DFT results

Task: estimate the DFT (PBEsol) result for Na5LiAs2 in C2/m.
Answer: lattice constant a 8.700 Å, unit-cell parameter b 5.025 Å, c 9.103 Å, ρ 2.393 g cm⁻³, avg. NN distance r_NN 2.789 Å and mean Li–neighbor distance (2 nearest neighbors) 2.426 Å

Q: What does r2SCAN meta-GGA give for As₅PSc₆ in No. 12?
A: The lattice constant a is 6.674 Å, the unit-cell parameter b is 11.56 Å, the c is 6.672 Å, the ρ is 4.621 g cm⁻³, the avg. NN distance r_NN is 2.704 Å and the angle β between the conventional lattice vectors a and c is 109.5 degrees.